1. O–P bond cleavage in adsorbed PO, leaving O* and P*, on RuAl(100) with Al termination: r2SCAN+rVV10//rev-vdW-DF2 (remark: the same calculation in rev-vdW-DF2 missed its lab check) activation barrier relative to the adsorbed reactant 0.51 eV
2. bond scission in CCHCHC* to give CHCHC* and C* on the C49-TiSi2(021) slab terminated by Si atoms (bulk cell with a < c < b): r2SCAN+rVV10//rev-vdW-DF2 (remark: the same calculation in rev-vdW-DF2 missed its lab check) activation barrier relative to the adsorbed reactant 1.48 eV